Computed values

TaCl3Br [Immm, No. 71], neutral bromine self-interstitial, 30-atom supercell
functional: vdW-DF-C09
calculated electronic gap between occupied and empty levels: 0.358 eV

ReI3 [P21/m], W substituting for Re (7-fold site), 1 in 6
functional: hybrid DFT (HSE06)
calculated electronic gap between occupied and empty levels: 0.764 eV
total spin moment per cell: 1 Bohr magnetons
largest single-site spin moment (m_max): 0.752 Bohr magnetons

TaSSe, neutral Se vacancy in a sheet, 36-atom cell
functional: DFT (PBEsol)
calculated electronic gap between occupied and empty levels: 0.000 eV

Cs2ZrSe3 [Cmcm, No. 63], niobium substitutional on zirconium, substitution level 1/4
functional: r2SCAN+D3(BJ)
calculated electronic gap between occupied and empty levels: 0.642 eV